First-principles data

crystal	space group	method	resistivity times mean free path, ρλ (along c) [10⁻¹⁶ Ω m²]
NbVC	P3m1	PBEsol	19.94